First-principles data

At the SevenNet-0 (machine-learned potential) level, AgBaPdZn2 (F222, No. 22) (remark: doubtful) shows a polycrystalline shear modulus in the Voigt-Reuss-Hill approximation of 6.13 GPa, a VRH Young's modulus of 17.60 GPa, a ν_VRH of 0.435, a longitudinal acoustic velocity (polycrystalline average) of 2.779 km/s, a speed of sound (shear waves, polycrystal) of 0.942 km/s and a Debye temperature from elastic constants of 111.8 K.
According to HSE, HfInTi2 (P4/mmm, No. 123) has an electronic density of states near the Fermi level (within about 0.4 eV) of 0.802 states/eV per atom.
According to GGA-PBEsol, the (010) surface of CsPbAs (R3m) (19.6 Å film) has an IP of 2.90 eV.
According to r²SCAN+SOC, a neutral Nb vacancy in Nb2Pt9Au (P4/mmm) (24-atom cell, from the pure elements) (remark: doubtful: it includes the strain energy of another functional's geometry) has a formation energy of 3.53 eV.
At the GGA-PBEsol level, a Fe_Rh center (next to 12 Rh) in Rh7Ta (Fm-3m, No. 225) (on 1 of 28 sublattice sites) shows an electronic density of states near the Fermi level (within about 0.4 eV) of 1.013 states/eV per atom, a spin polarization near the Fermi level of 0.09 % and a largest local spin magnetic moment μ_spin of 2.735 μB.
At the LDA level, MnI4 (P-1) (remark: doubtful: the moment doesn't fit the electron count, so bands are partly filled on this k-mesh) shows a largest local spin magnetic moment μ_spin of 3.142 μB.
According to r²SCAN, a neutral Sc_Sr center in O6ScSr2Ti (C2/m, No. 12) (supercell of 30 atoms) has an average nearest-neighbor outward relaxation at the defect site of -0.076 Å and a largest displacement of a host atom of 0.669 Å.
At the r²SCAN level, a Sc_Pd center in InPd3 (Pm-3m, No. 221) (on 1 of 24 sublattice sites) shows an electronic density of states near the Fermi level (within about 0.4 eV) of 0.487 states/eV per atom.
According to r²SCAN, Al4CuMo (P4/mmm, No. 123) has a cell length a of 3.953 Å, a cell length c of 6.535 Å, a ρ_calc of 4.349 g/cm^3, a mean NN distance of 2.514 Å and a minimum distance between any two atoms of 2.488 Å.
According to GGA-PBEsol, a neutral Nb vacancy in SrNbO3 (I4/mcm) (30-atom cell, from the pure elements) has a formation energy of 2.79 eV.
At the r²SCAN level, the Ge3Te4(110) surface (C2/m, No. 12) (11.4 Å thick film) shows an E_vac − E_F of 4.89 eV.
At the LDA level, Se2Sn6Te3 (C2/m, No. 12) (remark: doubtful: it includes the strain energy of another functional's geometry) shows a ΔH_mix relative to Sn6Se5 (C2/m) and Sn6Te5 (C2/m) of -6.228 meV atom⁻¹.
At the vdW-DF-C09 level, Po substituting for S in In2S2Se (I41md) (1 in 16) (remark: doubtful: it includes the strain energy of another functional's geometry) shows a substitution energy of 1.11 eV.
According to LDA (VWN), the (100) surface of MnCo (Pmma) (7.8 Å film) (remark: doubtful: it includes the strain energy of another functional's geometry) has a surface energy of 3.48 J m-2.
According to r²SCAN-L, the Ga8MgNi6(0001) surface (R-3, No. 148) (9.6 Å thick film) (remark: doubtful: it includes the strain energy of another functional's geometry) has a surface energy of 1.38 J m-2.
According to r²SCAN, the Ba5MgSr4(101) surface (P4/mmm, No. 123) (17.2 Å thick film) has a surface energy of 0.44 J m-2.
According to HSE12s, chalcopyrite AgGaTe2 has a calculated largest gap near E_F of 1.289 eV and a calculated ε(lowest unoccupied) − ε(highest occupied) of 1.289 eV. Measurements on AgGaTe2 (I-42d) find a band gap of 1.32 eV (chalcopyrite, direct).
According to GGA-PBEsol, AsCdIMg3Se2 (P1, No. 1) has a m_e* of 0.15 m_e.
At the r²SCAN+rVV10 level, Zr4Co7Ge6 (Im-3m) (remark: doubtful: a missing or small moment may come from starting with too little spin, or none) shows an electronic density of states near the Fermi level (within about 0.4 eV) of 0.528 states/eV per atom.
According to optB88-vdW, the Bi2Ca6Pd(10-10) surface (P-62m, No. 189) (14.5 Å thick film) has an electronic density of states near the Fermi level (within about 0.2 eV) of 0.591 states/eV per atom.
According to GGA-PBEsol, a neutral V_Nb center (site 5 of 6) in Nb3Se5 (P1, No. 1) (48-atom supercell, Nb-rich conditions) has a formation energy of 4.02 eV.
At the GGA-PBEsol level, the Pd3Pt4(010) surface (Immm, No. 71) (9.8 Å thick film) shows a surface energy of 2.09 J m-2.
At the r²SCAN level, a Ga_Si center (5-fold site) in Ca2GeSi3Zn4 (C222, No. 21) (on 1 of 9 sublattice sites) shows a substitution energy of -0.03 eV.
At the r²SCAN+rVV10 level, Pb substituting for V in corundum-type V2O3 (R-3c) (1 in 16) shows a substitution energy of 4.69 eV.